First-principles data

- NbIrTe4 (space group #31): r²SCAN+rVV10 distance of closest approach between atoms of different layers 3.82 angstrom
- Co2PdTa4Se12 (space group #12): r²SCAN+rVV10 distance of closest approach between atoms of different layers 3.49 angstrom
- TaV2Se6 (space group C2/m): r²SCAN+rVV10 distance of closest approach between atoms of different layers 3.71 angstrom
- CuAsSe2 (space group Pnma): r²SCAN+rVV10 distance of closest approach between atoms of different layers 3.11 angstrom
- TlAg2RuBr8 (space group P2/m): r²SCAN+rVV10 distance of closest approach between atoms of different layers 3.74 angstrom
- BiAsSe (space group #12): r²SCAN+rVV10 distance of closest approach between atoms of different layers 3.60 angstrom
- Co2PdNb4Se12 (space group #12): r²SCAN+rVV10 distance of closest approach between atoms of different layers 3.44 angstrom